DFT results

| compound | case | method | remark | result |
|---|---|---|---|---|
| CH2CCCH2CHC adsorbed on Ir(211) | - | rev-vdW-DF2 | this method missed its lab check | formation energy (against CH4(g) and H2(g)) 4.80 eV |
| fluorine interstitial defect in amorphous In-Ga-Zn oxide of metal composition In:Ga:Zn = 3:1:2 | at a site where it rests at charge -1 as a fluoride ion, with F bonded to Ga at 2.22 Å, In at 2.28 Å, In at 2.44 Å, Fermi level at the conduction band minimum, against ½F2 | HISS | a learned potential made the glass; not checked against measurements; one site in one model; includes a lasting rearrangement of the glass | formation energy (charge -1) -3.89 eV |
| nitrogen incorporated in place of oxygen in an amorphous Ga-Zn-O network (Ga-to-Zn ratio of 1 to 5) | at an O site originally bonded to Ga at 1.82 Å, Zn at 1.94 Å, Zn at 2.07 Å, Zn at 2.11 Å, Fermi level at the conduction band minimum, against ½N2 and ½O2 | HSE06 (relaxed in HSE06) | a learned potential made the glass; not checked against measurements, and a related check on crystals missed; one site in one model; includes a lasting rearrangement of the glass | formation energy (charge +1) 5.49 eV; formation energy (charge -1) 3.66 eV |
| peroxy linkage formed by self-trapped holes (charge state +2) in an amorphous oxide of In and Ga in the atomic ratio 1:2 | on atoms within a few Å of an O site at the top of the valence band, originally bonded to Ga at 1.84 Å, Ga at 1.88 Å, Ga at 1.96 Å, Fermi level at the conduction band minimum, against the perfect film | DFT (r2SCAN) | a learned potential made the glass; not checked against measurements, and a related check on crystals missed; one site in one model | formation energy (charge +2) 3.61 eV |